DFT (r2SCAN) gives an O vacancy with added Cl near the interface of amorphous HfO2 on amorphous In2O3 (2.4 Å into the amorphous In2O3 from interface 1) (remark: one site in one model; shallow levels aren't counted) a most stable charge state over the full E_F range of the a-In2O3 bandgap of 1 e.